crystal & symmetry & method & density [g/cm^3] & signed distance to the hull of all other phases (positive above) [meV atom⁻¹] & crystal binding energy relative to isolated atoms [eV atom⁻¹] & measured \\
\hline
chalcopyrite LiInTe2 & I-42d & r2SCAN+rVV10 & 4.79 & -31 & 3.07 & density 4.87 g/cm³ (tetragonal) \\